First-principles data

HSE06 on r2SCAN geometries predicts that an O atom (bonded to 1 In and 2 Ga; 3.08 Å from the defect) at an O vacancy holding one H (charge -1; as H on metal; the missing O was bonded to 2 In and 2 Zn; nearest metals Zn at 1.8 Å, In at 2.1 Å, Zn at 2.1 Å, In at 2.4 Å and Ga at 3.3 Å) in a-InGaZnO4 model prepared by cooling at 270 K/ps (remark: such values missed their lab check; a learned potential made the glass; it may ionize in a larger cell; metals trap two of the electrons, and in HSE06 such forms are almost never as stable as charge +1) has a ¹⁷O C_Q of 5.06 MHz. PBEsol ΔSCF on HSE06 geometries gives a Zr atom (bonded to 7 O at 2.02 to 2.33 Å; 1.0 Å into the orthorhombic Hf0.5Zr0.5O2 from the interface) in a stack of orthorhombic Hf0.5Zr0.5O2(100) on amorphous SiO2 (remark: atoms' shifts narrowly missed their lab check; one small model of the interface; the alloy is an ordered stand-in) a Zr 3d core-level shift relative to the mean binding energy inside orthorhombic Hf0.5Zr0.5O2 of 0.03 eV, an initial-state part of the Zr 3d shift (relative to the mean line inside the orthorhombic Hf0.5Zr0.5O2) of -0.10 eV and a final-state (screening) part of the Zr 3d shift (relative to the mean line inside the orthorhombic Hf0.5Zr0.5O2) of 0.13 eV. HISS gives an iridium-on-hafnium substitution (Ir(Hf)) in baddeleyite-type hafnium oxide (N↑ − N↓ equivalent to 0 μB at q = -5 and 1 μB at q = -6, higher-lying local minimum at q = -5) (remark: the same atoms are lower as another defect; an unsure charge correction; the host also self-traps holes; such values missed their lab check) a vertical PL energy, valence band hole captured by the defect at q = -6 of 4.83 eV. ωB97M-V//r2SCAN+rVV10 with a CCSD(T) cluster correction predicts that the reaction N-Ti(NMe2)3* + NH3 → N-Ti(NH2)(NMe2)2* + HNMe2 (co-reactant's ligand exchange; following N-H* + Ti(NMe2)4 → N-Ti(NMe2)3* + HNMe2; the grafted Ti is bonded to one NH of the surface) on β-Si3N4(0001) with mixed NH2 (6.0 per nm²) and NH (6.0 per nm²) termination (A = 1.50 nm² per surface cell) (remark: r2SCAN+rVV10 missed its lab check on barriers) has an energy barrier measured from the adsorbed state of 0.98 eV, a transition state energy with respect to the isolated reactants of 0.59 eV and a barrier for the back reaction of the adsorbed products of 0.33 eV. r2SCAN meta-GGA gives the exchange of a solute W atom with a neighboring Ag vacancy in silver (Ag) (Fm-3m) (jump vector (0, 0.5, 0.5) in fractional coordinates, jump length 2.9 Å) (remark: not checked against measurements; sensitive to the k-points; not relaxed in its magnetic state) a migration barrier of 0.90 eV. optB88-vdW//rev-vdW-DF2 predicts that CNC(CH3)NC* → CH3CNC* + CN* on Ru(10-15) (remark: not checked against measurements) has a ΔE_r (each adsorbed species calculated separately) of -0.61 eV. DFT-LDA gives Ca,Mo-codoped polar orthorhombic HfO2 (Pca2₁) with 6.25% Ca and 6.25% Mo on the cation sites (zero external stress, random alloy modelled by one Hf28Ca2Mo2O64 SQS) (remark: not checked against measurements) a Hill-averaged bulk modulus of 218 GPa and a Hill shear modulus, G_H of 109 GPa. HSE06-D3(BJ)//r2SCAN+rVV10 predicts that the reaction Al* + 3 F* + 2 HCl(g) → Al vacancy + AlFCl2(g) + 2 HF(g) at a top Al atom (originally bonded to 2 O and 2 F) on a-Al2O3 surface, F surface density 7.2 nm⁻² (surface area of 1.11 nm² per cell) (remark: r2SCAN+rVV10 missed its lab check on which materials etch; one patch of a glass that a learned potential made; the surface is metastable, as it has a lower form) has a net reaction energy per atom removed of 3.52 eV. PBEsol on HSE06 geometries predicts that a fluorine-on-oxygen substitution (F(O)) in HZO (HfZrO4) (Pc) (polar orthorhombic phase, Hf and Zr in alternate (001) planes, charge 0, spin 1/2, on the O site with 1 Hf and 2 Zr at a mean 2.11 Å, about C1 symmetry, nucleus: Hf with 7 O at 2.05 to 2.25 Å, 3.25 Å from the atom with the most spin) has a Voronoi atomic spin population ρ of 0.079 electrons. r2SCAN meta-GGA predicts that B trapped at a vacancy of Sc in Al3Sc (Pm-3m) (B next to 4 Al and 1 Sc) has a shortest B-Al interatomic distance of 2.08 Å, a shortest B-Sc interatomic distance of 2.47 Å and an off-center displacement of B from the vacancy at the nearest ideal Sc site of 1.66 Å. RPBE + Boltzmann transport gives B2 ScCu (Pm-3m) (remark: the same calculation in r2SCAN missed its lab check) an intrinsic (phonon-limited) resistivity ρ at 295 K of 19.3 μΩ-cm, an intrinsic (phonon-limited) resistivity ρ at 373 K of 24.6 μΩ-cm and an intrinsic (phonon-limited) resistivity ρ at 673 K of 45.0 μΩ-cm. transition-state theory on RPBE//r2SCAN+rVV10 predicts that the reaction Si-H* + ZrCl4 → Si-ZrCl3* + HCl (ligand exchange on a hydrogen-ended surface) on dimerized Si(100)-(2×1), θ(H) = 1 ML, one H on every dimer atom (A = 1.18 nm² per surface cell) (remark: not checked against measurements; the products lie above the transition state) has a log10(rate/s⁻¹) per free site from the gas at 1 Torr, 100 °C of -27.7, a log10(rate/s⁻¹) per free site from the gas at 1 Torr, 200 °C of -21.4, a log10(rate/s⁻¹) per free site from the gas at 1 Torr, 300 °C of -17.3 and a log10(rate/s⁻¹) per free site from the gas at 1 Torr, 400 °C of -14.4. PBE0-D3(BJ)//ωB97X-D3(BJ) gives the gas-phase ion-pair formation e⁻ + TiCpMe → TiCp⁺ + CH3⁻ + e⁻ (remark: not checked against measurements) a thermodynamic threshold energy at 0 K of 8.48 eV. detailed balance with unit sticking on rev-vdW-DF2 gives SiH3CH3 adsorbed on Si-terminated Mo3Si(110) (remark: this method missed its lab check on binding energies) a log10 of the desorption rate constant in s⁻¹ at 200 °C of 2.0, a log10 of the desorption rate constant in s⁻¹ at 300 °C of 4.6 and a log10 of the desorption rate constant in s⁻¹ at 400 °C of 6.3. PW6B95-D3(BJ)//ωB97X-D3(BJ) predicts that the vapor-phase ligand metathesis of Ga(CH3)3 with Al(C2H5)3 giving Ga(C2H5)(CH3)2 and Al(C2H5)2(CH3) (remark: not checked against measurements) has a 298 K reaction enthalpy of -3.3 kJ mol⁻¹. PBE0-D3(BJ)//ωB97X-D3(BJ) gives dissociative electron attachment to gas-phase ReO3(NH2) yielding ReO2(NH2)⁻ + O (remark: not checked against measurements) a thermodynamic threshold energy at 0 K of 4.30 eV.